Q: What does DFT (r2SCAN) give for VSr₅Sb₄ in R3, rhombohedral?
A: The theoretical band gap is 0.5 eV.

Q: What does DFT (r2SCAN) give for the (111) W₂Mo₂CH₂ surface in Pbam, orthorhombic?
A: The work function is 4.4 eV.

Task: estimate the HSEsol result for Nb₃K₂Br₉ in C2/m, monoclinic.
Answer: theoretical band gap 1.6 eV

Q: What does DFT (r2SCAN) give for Y2BiCl in P63/mmc?
A: The volume is 27 Å³/atom.

Task: estimate the DFT (r2SCAN) result for Cu2MoO5 in C2/m.
Answer: net moment 0.0 μB/atom

Task: estimate the DFT (r2SCAN) result for the (011) CrNi₂S₄ surface in Imma, orthorhombic.
Answer: surface energy 1.0 J/m2

Task: estimate the r²SCAN+rVV10 result for PtNiZnMgS₄ in Pm, monoclinic.
Answer: volume 17 Å³/atom

Q: What does r²SCAN+D4 give for Sb4Si2Te3 in P-3m1?
A: The shear modulus is 19 GPa and the Young's modulus is 47 GPa.

Q: What does DFT (r2SCAN) give for Be₃₆V₃Ta₈Mg₂C₃₀ in P4/mmm, tetragonal?
A: The shear modulus is 208 GPa and the Young's modulus is 476 GPa.

Q: What does DFT (r2SCAN) give for FeMn₃Ta₂ in P6₃/mmc, hexagonal?
A: The states at Fermi level is 0.72 per eV per atom.

Q: What does hybrid DFT (HSE06) give for Na₂Hg₂O₄ in P1̄, triclinic?
A: The theoretical band gap is 1.6 eV.

Task: estimate the DFT (r2SCAN) result for BeCd₂O₃ in Pca2₁, orthorhombic.
Answer: density 6.99 g/cm³ and cohesive energy 4.19 eV/atom